Computed values

Task: estimate the DFT (PBEsol) result for a Si atom occupying a C lattice site (site 2 of 2) in orthorhombic Ta3CN2 in Imm2, no. 44 (25% Si-doped).
Answer: density of states within about 0.4 eV of the Fermi level 0.412 states/eV per atom

Q: What does DFT (LDA) give for orthorhombic PtAgPb in Imma, no. 74?
A: The density of states within about 0.4 eV of the Fermi level is 0.575 states/eV per atom.

Task: estimate the DFT (PBE) result for Al substituting for Ge (site 2 of 4) in Ge4Si3C in R3m (1 in 16).
Answer: density of states within about 0.4 eV of the Fermi level 0.116 states/eV per atom

Task: estimate the DFT (PBE) result for a neutral N interstitial in IrRhAl4 in I4/mmm (24-atom cell).
Answer: density of states within about 0.4 eV of the Fermi level 0.311 states/eV per atom

Q: What does DFT (PBEsol) give for a P atom occupying a C lattice site in tetragonal HfC in I4/mmm, no. 139 (12.5% P-doped, under +1% (001) epitaxial strain)?
A: The density of states within about 0.4 eV of the Fermi level is 0.168 states/eV per atom.

Task: estimate the rSCAN result for a nanosheet of NbSe2 (remark: doubtful).
Answer: density of states within about 0.4 eV of the Fermi level 0.688 states/eV per atom

Task: estimate the GFN1-xTB (tight binding) result for a neutral Si-site vacancy (site 2 of 5) in orthorhombic Si7C in Amm2, no. 38 (periodic cell with 32 atoms).
Answer: density of states within about 0.4 eV of the Fermi level 0.247 states/eV per atom

Q: What does DFT (r2SCAN) give for rhombohedral PtNi3Al4 in R3, no. 146 (remark: doubtful)?
A: The density of states within about 0.4 eV of the Fermi level is 0.245 states/eV per atom.

Q: What does DFT (LDA) give for Cu substituting for Hg (next to 1 S and 3 Te) in Hg2STe in R3m (1 in 14)?
A: The density of states within about 0.4 eV of the Fermi level is 0.159 states/eV per atom.

Q: What does DFT (r2SCAN) give for a Ga atom occupying a Pt lattice site in geversite (PtSb2) (substitution level 1/8)?
A: The density of states within about 0.4 eV of the Fermi level is 0.273 states/eV per atom.

Q: What does DFT (r2SCAN) give for monoclinic Ca2InN in P21/m, no. 11?
A: The density of states within about 0.4 eV of the Fermi level is 0.241 states/eV per atom.

Task: estimate the rev-vdW-DF2 result for Cl substituting for Se (next to 2 Sn and 1 Ta) in TaSnS2Se2 in Pm (1 in 8).
Answer: density of states within about 0.4 eV of the Fermi level 0.306 states/eV per atom